Computed values

[vdW-DF-cx] orthorhombic zinc vanadium oxide (ZnV2O6) in Amm2, (110) surface, film 3.7 angstroms in thickness: ionization energy = 7.60 eV
[LDA+SOC] RhIn2 in Fm-3m, (111) surface, 10.9 Å film (remark: doubtful: it includes the strain energy of another functional's geometry): surface energy = 1.01 J/m²
[PET-OMat-S (machine-learned potential)] tetragonal calcium platinum bismuth phosphide (CaPt7Bi2P2) in I4/mmm, Pt-site Cu (Cu_{Pt}) (12-fold site), 1 in every 14 substituted: substitution energy = 0.75 eV
[PBEsol+D3] GaAlBN3 in Cc, neutral Al vacancy, 36-atom cell, from the pure elements (remark: doubtful: it includes the strain energy of another functional's geometry): formation energy = 8.41 eV